monoclinic Pd3AgZn in No. 12 / r2SCAN+D3(BJ)+SOC / DOS within ~0.4 eV of E_F: 0.393 states/eV per atom